{"compound": "TiAu4", "space_group": "I4/m", "method": "time-dependent LDA", "main EELS peak energy (TDDFT) [eV]": 24.7}
{"compound": "TcRu2RhB6", "space_group": "P3m1", "method": "time-dependent LDA", "main EELS peak energy (TDDFT) [eV]": 27.4}
{"compound": "MgHfN2", "space_group": "R-3m", "method": "time-dependent LDA", "main EELS peak energy (TDDFT) [eV]": 21.1}
{"compound": "W4Tc", "space_group": "I4/m", "method": "time-dependent LDA", "main EELS peak energy (TDDFT) [eV]": 25.5}
{"compound": "Ru3RhB6", "space_group": "P3m1", "method": "time-dependent LDA", "main EELS peak energy (TDDFT) [eV]": 27.5}
{"compound": "TaOs4", "space_group": "I4/m", "method": "time-dependent LDA", "main EELS peak energy (TDDFT) [eV]": 28.6}
{"compound": "Re3BeAlSi4", "space_group": "C2", "method": "time-dependent LDA", "main EELS peak energy (TDDFT) [eV]": 22.5}
{"compound": "Rh4Ir3P4", "space_group": "P-6m2", "method": "time-dependent LDA", "main EELS peak energy (TDDFT) [eV]": 26.7}
{"compound": "Y2In", "space_group": "P6_3/mmc", "method": "time-dependent LDA", "main EELS peak energy (TDDFT) [eV]": 12.6}
{"compound": "Li2UCl6", "space_group": "P-31m", "method": "time-dependent LDA", "main EELS peak energy (TDDFT) [eV]": 20.6}
{"compound": "Cs2MgGeCl6", "space_group": "Fm-3m", "method": "time-dependent LDA", "main EELS peak energy (TDDFT) [eV]": 21.2}
{"compound": "Cs2KAlCl6", "space_group": "Fm-3m", "method": "time-dependent LDA", "main EELS peak energy (TDDFT) [eV]": 22.1}
{"compound": "NpHfN2", "space_group": "R-3m", "method": "time-dependent LDA", "main EELS peak energy (TDDFT) [eV]": 21.4}
{"compound": "elpasolite Cs2NaBiBr6", "method": "time-dependent LDA", "main EELS peak energy (TDDFT) [eV]": 18.8}
{"compound": "Re2RuB", "space_group": "Cmcm", "method": "time-dependent LDA", "main EELS peak energy (TDDFT) [eV]": 29.3}
{"compound": "ferroelectric LiNbO3", "space_group": "R3c", "method": "time-dependent r2SCAN", "main EELS peak energy (TDDFT) [eV]": 25.1}
{"compound": "K2LiCaAg", "space_group": "P4/nmm", "method": "time-dependent r2SCAN", "main EELS peak energy (TDDFT) [eV]": 4.3}
{"compound": "Ru2BH", "space_group": "P6_3/mmc", "method": "time-dependent r2SCAN", "main EELS peak energy (TDDFT) [eV]": 30.2}
{"compound": "PuCl2", "space_group": "P4_2/mnm", "method": "time-dependent LDA", "main EELS peak energy (TDDFT) [eV]": 14.4}
{"compound": "Mo2Ir6B", "space_group": "P-3m1", "method": "time-dependent r2SCAN", "main EELS peak energy (TDDFT) [eV]": 30.0}
{"compound": "NpTcB4", "space_group": "Cmmm", "method": "time-dependent LDA", "main EELS peak energy (TDDFT) [eV]": 27.2}
{"compound": "SrCaSn", "space_group": "Pnma", "method": "time-dependent LDA", "main EELS peak energy (TDDFT) [eV]": 11.2}
{"compound": "HfCrB4", "space_group": "Cmmm", "method": "time-dependent LDA", "main EELS peak energy (TDDFT) [eV]": 23.9}
{"compound": "Li2CrCl6", "space_group": "P312", "method": "time-dependent LDA", "main EELS peak energy (TDDFT) [eV]": 23.1}